Simulation summary

When a surface Si atom (bonded to H and 3 O; 1.4 Å below the adsorbate-free surface's top heavy atom) beside reacted SiHMe3 (split into C3H9Si (on O) and H (on Si)) on dehydrated amorphous SiO₂ with strained, exposed Si sites and 1.4 free OH/nm² (coverage 0.69 per nm²) is calculated with r2SCAN on r2SCAN+rVV10 geometries (remark: one small patch, and a learned potential made the glass; the surface is metastable, as it has a lower form; other products may be lower), the ground-state QTAIM charge of Si is 3.10 e and the q_Bader(Si) with the core hole (hole charge included) is 3.08 e.